Computed values

Crystal  Space group  System  Functional  Remark  Result
a vacancy of O at the 180° domain wall on (100) in tetragonal PbTiO3  -  with a and b clamped to SrTiO3, charge +2, defect at (0.5, 0, 0.5) of the non-polar parent's cell, one defect per 65 Å² of wall, wall moving held flat  LDA on r²SCAN+rVV10 geometries  not checked against measurements; uncorrected for its images' field, which can attract the wall; may not be converged with the cell's length  migration barrier for the domain-wall step through the defect, easier direction 0.473 eV; energy barrier for the DW to step through the point defect, hard direction of motion 0.474 eV; overall migration barrier of the domain wall past the defect in the easier direction 0.587 eV; largest overall uphill energy for the domain wall to get past the defect, harder of the two directions 0.590 eV
a-SiO2 (4.1 OH/nm²)  -  etch step (*O)2SiF2 + H2(g) → (*O)SiHF2 + *OH (H2 breaking the Si-O back bond; once the site has reacted with 1 HF), site: Si, initial bonds: F 1.57 Å, F 1.58 Å, O 1.60 Å, O 1.61 Å, bond broken: 1.61 Å, cell area: 1.45 nm²  r²SCAN+rVV10  one patch of a glass that a learned potential made; one site of one small amorphous model; the surface is metastable, as it has a lower form  change in the slab's outward dipole per simulation cell from the unreacted surface to the products before desorption -0.05 e Å
YAu2  I4/mmm  r2SCAN structure  LAK + Boltzmann transport with a constant mean free path  not checked against measurements  orbital magnetoresistance with the field perpendicular to the current (three-axis average, field × mean free path = 100 T nm) 0.53 %; orbital magnetoresistance with the field perpendicular to the current (three-axis average, field × mean free path = 1000 T nm) 21 %; ordinary (orbital) longitudinal magnetoresistance averaged over three axes at a field–mean-free-path product of 100 T nm 0.25 %; ordinary (orbital) longitudinal magnetoresistance averaged over three axes at a field–mean-free-path product of 1000 T nm 12 %
t-ZrO2 (space group P42/nmc) with 6.25% Sn on cation sites and 1.56% uncompensated V_O per O site  -  σ = 0, single SQS configuration, Zr30Sn2O63  r²SCAN+rVV10  -  mean atomic charge of Sn from Bader analysis 2.02 e; mean atomic charge of Zr from Bader analysis 2.69 e; mean atomic charge of O from Bader analysis -1.35 e
gas-phase reaction AlEt3 → AlHEt2 + C2H4  -  -  transition-state theory on PBE0-D3(BJ)  not checked against measurements; the saddle lies below the separated products  decadic logarithm of k∞ in s⁻¹ at a temperature of 200 °C -0.8; decadic logarithm of k∞ in s⁻¹ at a temperature of 300 °C 1.6; decadic logarithm of k∞ in s⁻¹ at a temperature of 400 °C 3.3
gas-phase reaction NbCl4(NHtBu) → NbCl4 + NHtBu  -  -  r²SCAN-D4//PBE0-D3(BJ)  not checked against measurements  BDE_298 256.5 kJ mol⁻¹
amorphous In-Ga-Zn oxide (In:Ga:Zn = 1:1:4)  -  O atom (bonded to 1 Ga and 2 Zn at 1.85 to 1.97 Å), defect-free, quenched sample 2  r2SCAN  such values missed their lab check; a learned potential made the glass  ¹⁷O quadrupolar coupling constant C_Q 4.51 MHz; electric-field-gradient (EFG) asymmetry η 0.60
normal-density amorphous SiO2 prepared by bond switching with a single Ga interstitial  -  charge +1, Fermi level at the gap centre, ⟨lowest-energy site⟩ averaged over the simulation cells  DD-PBE0 on r²SCAN geometries  not checked against measurements; the glass is a bond-switching model  solution energy relative to a free Ga atom -2.29 eV
electron-impact dissociative attachment of MoF2Cl2 gas forming MoFCl2 and F⁻  -  -  B2GP-PLYP-D3(BJ)//ωB97X-D3(BJ)  not checked against measurements  thermochemical threshold E_th(0 K) 1.26 eV
amorphous In-Ga-Zn oxide (In:Ga:Zn = 2:1:2)  -  O atom (bonded to 1 In, 1 Ga and 1 Zn; 2.43 Å from the defect) at an O vacancy (charge 0; the missing O was bonded to 1 In and 2 Ga; nearest metals Ga at 1.6 Å, Ga at 1.6 Å, In at 2.7 Å, Ga at 3.2 Å and Zn at 3.3 Å)  LAK on r²SCAN geometries  such values missed their lab check; a learned potential made the glass  ¹⁷O quadrupolar coupling constant C_Q 3.63 MHz
ordered GeSe0.75S0.25  P-1  B_S center, atomically ordered alloy  HSE06  -  nearest-neighbour B–Ge distance, charge state -3 2.09 Å; Δr(B) from the lattice site, q = -3 0.22 Å
SiH3SiH2SiH2 adsorbed on Si-terminated ZrSi2(021) (axes c < a < b)  -  -  rev-vdW-DF2  -  shortest Si(adsorbate)–Si(surface) bond length 2.32 Å; d_min(Si–Zr), adsorbate Si to surface Zr 3.02 Å; d_min(H–Zr), adsorbate H to surface Zr 2.10 Å; d_max(Si-H) within the adsorbate 1.56 Å; longest silicon-silicon bond length in the adsorbate 2.36 Å
the gas-phase dissociative electron attachment e⁻ + RuCp(SiH3)(CO)2 → RuCp(CO)2⁻ + SiH3  -  -  r²SCAN-D4//ωB97X-D3(BJ)  not checked against measurements  thermochemical threshold E_th(0 K) 1.10 eV
Hf3Si2  P4/mbm  r2SCAN-optimized geometry  HSE06 + Boltzmann transport with a constant mean free path  the same calculation in r2SCAN missed its lab check  single-band carrier concentration at 295 K from the absolute value of the mean R_H 11.9 ×10²² cm⁻³; Hall mobility at 295 K divided by the mean free path in nm 0.326 cm²/Vs
gas-phase dissociative ionization e⁻ + SnCl2(NMe2)2 → SnCl(NMe2)2 + Cl⁺ + 2 e⁻  -  -  ωB97M-V//ωB97X-D3(BJ)  not checked against measurements  thermochemical threshold E_th(0 K) 16.70 eV
HfN  Fm-3m  random distribution of Si on the Hf sublattice, 12.0 defects per 100 lattice sites, i.e. 24% of the Hf sublattice, static lattice, directionally averaged  LDA + Kubo-Greenwood on PBEsol geometries  not checked against measurements; the lattice partly rebuilt itself on relaxing; not fully relaxed  residual resistivity ρ_0 167 micro-ohm cm; residual resistivity per unit defect concentration 14 μΩ cm per % of sites
hydrogenated amorphous silicon carbide (SiC:H) with 42% H (modelled as Si40C44H60)  -  reaction Si-Si + HF → Si-F + H-Si of one molecule with one Si-Si bond, at one 2.4 Å bond picked as typical, with the attacked Si bonded to 1 H, 1 C and 2 Si, and the leaving Si to 3 C and 1 Si at angles of 89°, 111° and 119° to the bond  r²SCAN on r²SCAN+rVV10 geometries  barely checked against measurements; the glass is a bond-switching model; other bonds change too; probably about 0.2 eV too low, to judge by coupled cluster on molecules; the highest of 2 saddles  ΔE‡ (relative to the separated gas molecule and glass) 1.68 eV; reaction barrier measured from the molecule's most stable state beside the bond 2.02 eV
gas-phase dissociation Si(CH2Ph)Cl3 → SiCl3 + CH2Ph  -  -  PBE0-D3(BJ)//ωB97X-D3(BJ)  not checked against measurements  energy required to break the bond at T = 0 K 3.30 eV
adsorbate-free β-Si3N4(0001)  -  surface Si atom (bonded to 3 N, and to Cl of the adsorbate; 0.3 Å below the adsorbate-free surface's top heavy atom; Si-N 1.69 to 1.75 Å, Si-adsorbate Cl 2.17 Å) beside intact adsorbed AlCl3, at a coverage of 0.67/nm²  r²SCAN on r²SCAN+rVV10 geometries  the surface is metastable, as it has a lower form; at best metastable, as a reacted form is lower  net Bader charge of the silicon atom in the ground state 3.02 e; Q_Bader of Si (final state, incl. core-hole charge) 2.81 e
adsorbate-free CoSi2(111) cut to expose an intact Si-Co-Si sandwich layer  -  F atom (bonded to C; F-C 1.37 Å; one of 4 alike) of intact adsorbed hexafluorobutadiene, at a coverage of 0.91/nm²  r²SCAN on r²SCAN+rVV10 geometries  at best metastable, as a reacted form is lower  net Bader charge of the fluorine atom in the ground state -0.66 e; Q_Bader of F (final state, incl. core-hole charge) 0.04 e; Bader electrons gained by the adsorbate upon core-hole creation (overestimates the charge transfer) 0.47; spread of initial-state F 1s binding-energy shifts over like sites (maximum minus minimum) 0.05 eV
clean Si(001)-(2×1) apart from the reaction site  -  reaction Cl* + H* → HCl(g) (recombinative desorption) at facing atoms of two dimer rows (Ge-Cl and Ge-H), A = 2.36 nm² per surface cell  r²SCAN+rVV10  -  TS distance between the Cl and H atoms that become bonded 1.52 Å; R(Ge-H) in the transition-state geometry, bond broken 1.92 Å; R(Ge-Cl) in the transition-state geometry, bond broken 2.66 Å; ν_i(TS), lower bound 418 1/cm
scission of surface-bound CH3C(C)CH into surface-bound CH3CCH and a carbon adatom on the Al/Ni termination of NiAl(110)  -  -  rev-vdW-DF2  not checked against measurements  reaction energy at infinite separation of the adsorbed species 0.04 eV
aqueous-phase hydrolysis of the Si-Sn linkage by water in the SiF3-SnH3 cluster representing SiGeSn  -  associative mechanism, in pure water, 3 extra water molecules treated explicitly  ωB97M-V/C-PCM//B3LYP-D4  this method missed its lab check; in ωB97M-V/SMD it lies below a neighboring minimum, so is no barrier from that side  TS2 free energy referenced to the free reactants (H-transfer step, T = 25 °C) 18.6 kJ mol⁻¹
a-InGaZnO (In:Ga:Zn = 1:1:2)  -  O atom (neighbours Zn at 1.88 Å (which has 3 O), Zn at 2.09 Å (4 O), In at 2.13 Å (5 O), In at 2.26 Å (6 O); 2.23 Å from the defect) at an O vacancy (charge +2; the missing O was bonded to 1 Ga and 2 Zn; nearest metals Zn at 1.9 Å, Zn at 2.1 Å, Ga at 2.6 Å, Ga at 3.1 Å and Zn at 3.2 Å)  r²SCAN with a full core hole  such values missed their lab check; a learned potential made the glass  shift in the O K-edge absorption threshold with respect to the same atom without the defect 0.30 eV; centre-of-gravity shift of the O K-edge absorption spectrum with respect to the same atom in the defect-free cell -0.02 eV
gaseous GaCl(NH2)2  -  name: diamidochlorogallium  CCSD(T)//ωB97X-D3(BJ)  -  vertical ionization potential 9.73 eV
ordered Sc0.125Al0.875N  Cm  La_Sc center, atomically ordered alloy  DD-RSH-CAM  less sure for a partly filled d or f shell; the carriers may be the host's own; a charge may not be stable  transition level ε(2+/+) measured from the VBM 0.74 eV; transition level ε(2+/+) measured down from the CBM 5.27 eV
the reaction CF* → C* + F* on Ir(211)  -  -  harmonic transition-state theory on optB88-vdW//rev-vdW-DF2  the same calculation in rev-vdW-DF2 missed its lab check on barriers  log10(k_1/s⁻¹), forward step, T = 200 °C 2.2; log10(k_1/s⁻¹), forward step, T = 300 °C 4.1; log10(k_1/s⁻¹), forward step, T = 400 °C 5.5; log10(k_rev/s⁻¹) at 300 °C, per site at unit coverages 1.9
amorphous InGaZnO4 with a low mass density of 4.75 g cm⁻³  -  O atom (bonded to 1 In, 1 Ga and 1 Zn; 2.74 Å from the defect) at interstitial H (charge -1; as H on metal; nearest metals Ga at 1.6 Å, In at 2.9 Å, Zn at 2.9 Å, In at 3.1 Å and Zn at 3.1 Å)  r2SCAN  such values missed their lab check; a learned potential made the glass; the structure isn't a minimum in HSE06; usually not the lowest form at this charge; includes a lasting rearrangement of the glass; the sign means little, as η is near 1  ¹⁷O quadrupolar coupling constant C_Q -4.34 MHz; electric-field-gradient (EFG) asymmetry η 0.91
gaseous WCl5(NH2)  -  name: amidopentachlorotungsten  ωB97M-V//ωB97X-D3(BJ)  -  proportion of W 5d character in the extra electron's orbital in the optimised anion structure 65 %; proportion of Cl 3p character in the extra electron's orbital in the optimised anion structure 28 %; root-mean-square radius of the excess electron's orbital at the optimized anion geometry 1.7 Å
clean W(110)  -  reaction [CH3O3S]* + HfCp(NMe2)3 → NMe2* + [CH3O3S]Hf(C5H5)(NMe2)2* (HfCp(NMe2)3 = (cyclopentadienyl)tris(dimethylamido)hafnium) at a full inhibitor layer of methanesulfonic acid (bound by MeSO3H → CH3SO3* + ½ H2; 6.1 per nm²), A = 1.48 nm² per cell  optB88-vdW//r²SCAN+rVV10  not checked against measurements; from a constrained structure, not a true saddle  apparent activation energy relative to the separated reactants 8.28 eV; activation energy from the adsorbed state 9.30 eV
β-Ga2O3  C2/m  O_i center, defect charge +1, O site with CN = 3, C1 point symmetry  PBEsol at r²SCAN's lattice  -  oxygen–oxygen bond distance in the defect centre 1.346 Å
Mo(110) with one threefold-site O atom per two top-layer Mo atoms (2×1 periodicity)  -  F atom (bonded to C; one of 6 alike) of intact adsorbed hexafluoroacetylacetone (enol), at a coverage of 0.89/nm²  r²SCAN on r²SCAN+rVV10 geometries  at best metastable, as a reacted form is lower  net Bader charge of the fluorine atom in the ground state -0.67 e; Q_Bader of F (final state, incl. core-hole charge) 0.04 e; Bader electrons gained by the adsorbate upon core-hole creation (overestimates the charge transfer) 0.37; spread of initial-state F 1s binding-energy shifts over like sites (maximum minus minimum) 0.39 eV